{"compound": "Sr2Fe2As2N", "space_group": "C2/m", "method": "r2SCAN meta-GGA", "electron effective mass m* [m₀]": 1.30}
{"compound": "C18H12F4", "space_group": "P-1", "method": "r²SCAN+rVV10", "electron effective mass m* [m₀]": 2.30}
{"compound": "C11H20N2O3", "space_group": "P1", "method": "r²SCAN+rVV10", "electron effective mass m* [m₀]": 15.00}
{"compound": "Tl2CuC2O6", "space_group": "P21/c, #14", "method": "r2SCAN meta-GGA", "electron effective mass m* [m₀]": 36.00}
{"compound": "W2AgBaO8", "space_group": "P-1, #2", "method": "r2SCAN meta-GGA", "electron effective mass m* [m₀]": 3.50}
{"compound": "ScCsP2Se7", "space_group": "C2, #5", "method": "r²SCAN+rVV10", "electron effective mass m* [m₀]": 0.55}
{"compound": "Yb(CO3)(OH)", "space_group": "P212121, #19", "method": "r2SCAN meta-GGA", "electron effective mass m* [m₀]": 40.00}
{"compound": "InCs3O3", "space_group": "P21/c, #14", "method": "r²SCAN+rVV10", "electron effective mass m* [m₀]": 0.40}